Simulation summary

Task: estimate the r2SCAN result for an O atom (bonded to 1 Ga and 2 Zn; 2.65 Å from the defect) at an O vacancy holding two H (charge +2; as one H on metal and a hydroxyl; the missing O was bonded to 1 In and 3 Zn; nearest metals Zn at 1.9 Å, In at 1.9 Å, Zn at 2.0 Å, Zn at 3.1 Å and Zn at 3.2 Å) in a-InGaZnO4 (low density, 4.75 g/cc) (remark: not checked against measurements; a learned potential made the glass; without the cell's charged background, about 0.2 eV higher per unit of positive charge; with the core hole its sign may differ).
Answer: initial-state O 1s core-level binding energy shift relative to the O average in the defect-free film 0.29 eV and change in the atom's initial-state O 1s binding energy on introducing the defect 0.52 eV

Q: What does r2SCAN give for an O atom (bonded to 3 In and 1 Ga; 2.97 Å from the defect) at interstitial H (charge -1; as a hydroxyl; nearest metals In at 2.6 Å, In at 2.7 Å, In at 2.7 Å, In at 2.8 Å and In at 2.9 Å) in amorphous multicomponent oxide with In, Ga and Zn cations in a mole ratio of 10:1:1 (remark: not checked against measurements; a learned potential made the glass; it may ionize in a larger cell; metals trap two of the electrons, and in HSE06 such forms are almost never as stable as charge +1; without the cell's charged background, about 0.2 eV higher per unit of positive charge; with the core hole its sign may differ)?
A: The initial-state O 1s core-level binding energy shift relative to the O average in the defect-free film is 0.15 eV and the change in the atom's initial-state O 1s binding energy on introducing the defect is -0.02 eV.